First-principles data

RPBE predicts that Mg solute at the Σ5(210)[001] STGB in bcc W (one impurity atom per 0.90 nm²) (remark: the same calculation in r2SCAN missed its lab check) has a minimum segregation energy over all sites, relative to a substitutional site in bulk W (negative if bound) of -0.80 eV.